First-principles data

crystal, case, functional, (+1/0) CTL above the VBM [eV], "pressure dependence of the (+1/0) level above EV, d(ET − EV)/dP [meV/GPa]", ∂(E_CBM − ε(+1/0))/∂P [meV/GPa]
diamond (carbon), "substitutional As dopant (AsC), most stable geometry for each charge state", DD-r2SCAN, 5.31, 5, 1